formula, space group, system, method, remark, result, expt.
intermetallic CrRu2Ga, Fm-3m, -, r²SCAN, doubtful, ⟨dNN⟩ 2.581 angstrom; lattice parameter a 5.960 angstrom; mean distance d_avg of the 8 nearest atoms from the Ru site 2.581 angstrom, -
Ca3S2Te, P-3m1, -2.25% biaxial strain in the (0001) plane, PBEsol, without LO-TO splitting, ω_max(Γ) 302 cm⁻¹, -
Ba3SiO, Imma, -, r²SCAN, -, Debye temperature from elastic constants 193.7 K, -
c-boron phosphide, -, -2.4% strain applied along the [001] axis, HSE06, -, theoretical Eg 1.5 eV, "unstrained BP (zincblende, F-43m): band gap 2.1 eV (300 K)"